First-principles data

Ni7Ag2 (P-31m), neutral Ni-on-Ag antisite, 27-atom cell by r²SCAN => density of states within about 0.4 eV of the Fermi level 1.135 states/eV per atom, spin polarisation near the Fermi level -70.62 %, net spin moment of the cell 14.46 μB, largest spin moment on one atom 0.725 μB
tetragonal Co₅NiSe₈ (No. 119), neutral interstitial O atom, 28-atom cell, chemical potentials of the pure elements by r²SCAN => formation energy 0.1 eV
face-centered cubic Ni, substitutional Hf, 1 of 27 replaced by LDA => density of states within about 0.4 eV of the Fermi level 1.601 states/eV per atom, spin polarisation near the Fermi level -46.65 %, largest spin moment on one atom 0.543 μB
Mg2Cd3STe4 (Cm) by r²SCAN => volume 32 Å³ per atom
orthorhombic AlInS₂ (No. 31) by HSE06+BSE => refractive index at 589 nm with excitons 3.239
monoclinic SrO₆Br₂ (No. 9), S substitutional on O (site 6 of 6), 1 of 24 replaced by r²SCAN => calculated widest gap near the Fermi level 3.530 eV, calculated gap between filled and empty levels 3.530 eV
NbRh5, (100) film, about 8 Å thick by PBEsol => work function 4.9 eV
rhombohedral Sn₂SO₃ (No. 166) by r²SCAN => volume 17 Å³ per atom
tetragonal Sr₂Cu₃Ga₄Ge (No. 115), Sn substitutional on Ge, 1 of 4 replaced by BEEF-vdW (remark: doubtful: it includes the strain energy of another functional's geometry) => substitution energy 0.1 eV
(100)-oriented tetragonal HfCo₄As₂ surface (No. 136), thickness t = 3.5 Å by HISS => magnetic moment 1.1 μB per atom
Rh4CoAl5 (P4/mmm) by r²SCAN+rVV10 => magnetic moment 0.1 μB per atom
monoclinic Ti₂TaSi₄Ge₂ (No. 5) by PBEsol => density of states within about 0.4 eV of the Fermi level 0.322 states/eV per atom, shear modulus (Hill average) 131.3 GPa, Young's modulus (Hill average) 309.0 GPa, highest zone-centre vibration of the computed cell 385.3 cm⁻¹, energy of mixing from Ti2TaGe6 and Ti2TaSi6 in the C222 structure 14.06 meV/atom, Poisson's ratio (Hill average) 0.177
(110)-oriented cubic Ca₂HgSn surface (No. 225), thickness t = 8.0 Å by r²SCAN+SOC => surface energy 0.7 J/m²
tetragonal Ti₂Ir₂Sn (No. 127), neutral vacancy on the Ir sublattice, 30 atoms per supercell by HSE12s => density of states within about 0.4 eV of the Fermi level 0.318 states/eV per atom
hexagonal ZrTaW₄ (No. 186) by PBEsol => formation energy 0.0 eV per atom
(001)-oriented orthorhombic Ca₂ScO₃ surface (No. 71), thickness t = 4.9 Å by HSE06 => calculated band gap 0.0 eV